Ti(N(CH3)2)3Cp adsorbed on Si-terminated C54-TiSi2(111) precovered with 3.3 N(CH3)2 per nm², surface cell area 1.82 nm² by rev-vdW-DF2 → largest Ti-N bond length inside the adsorbate 1.95 angstrom, largest C-N bond length inside the adsorbate 1.46 angstrom, largest Ti-C bond length inside the adsorbate 2.44 angstrom, C-C bond length of the adsorbed species 1.42 angstrom